First-principles data

formula & space group & case & functional & remark & result \\
\hline
Ta$_3$Fe & Fm$\bar{3}$m, #225 & - & DFT-r2SCAN & - & density of states within about 0.4 eV of the Fermi energy 0.777 states/eV per atom; Hill-averaged shear modulus G$_H$ 68.61 GPa; aggregate Young's modulus Y (VRH) 186.2 GPa; Poisson's ratio ν$_H$ in the Hill approximation 0.357; longitudinal acoustic velocity (polycrystalline average) 4.449 km s⁻¹; transverse acoustic velocity v$_T$ in polycrystalline form 2.100 km s⁻¹ \\
AgCuMn2Sb2 & P-4m2 & Se substituting for Sb, 1 in 8 & PW91 & - & density of states within about 0.4 eV of the Fermi energy 0.480 states/eV per atom; spin polarization P close to the Fermi level -2.64 %; cell spin magnetic moment 0.666 μ_B; maximum spin magnetic moment on a single atom 3.934 μ_B \\
Nb5C2N3 & P-6m2 & Cl substituting for C, 1 in 8 & DFT-PBE & - & density of states within about 0.4 eV of the Fermi energy 0.343 states/eV per atom \\
MoTe2 & P21/m & - & DFT-PBE & - & density of states within about 0.4 eV of the Fermi energy 0.365 states/eV per atom \\
Ag$_6$InSn & Pmm2, #25 & $\mathrm{Mg_{In}}$, sublattice concentration 1/4 & r2SCAN+rVV10 & - & density of states within about 0.4 eV of the Fermi energy 0.269 states/eV per atom \\
W & Im$\bar{3}$m, #229 & - & DFT-PBE & - & density of states within about 0.4 eV of the Fermi energy 0.454 states/eV per atom \\
NbW$_2$CN$_2$ & P$\bar{6}$m2, #187 & $\mathrm{V_{W}}^{0}$, 24-site supercell & MS2 & doubtful & density of states within about 0.4 eV of the Fermi energy 0.223 states/eV per atom \\
Ge$_3$C$_2$ & Cm, #8 & - & DFT-r2SCAN & - & density of states within about 0.4 eV of the Fermi energy 0.189 states/eV per atom \\